PBE0-D3(BJ)//ωB97X-D3(BJ) gives the gas-phase reaction MoO2Br2 + Si(OH)(OSiH3)3 → MoO2(OSi(OSiH3)3)Br + HBr (second reactant: a molecular model of a lone silanol; surface modeled: silica) (remark: not checked against measurements) a reaction enthalpy at 298 K of 6.6 kJ/mol.